Task: estimate the PET-MAD, on structures that it relaxed and DFT didn't result for beta-MoB(010) in Cmcm, no. 63 (remark: on (010), with the saddle 0.13 eV below the gas).
Answer: dissociative adsorption barrier of gas-phase H2 (MLIP, on MLIP-relaxed structures) 0.00 eV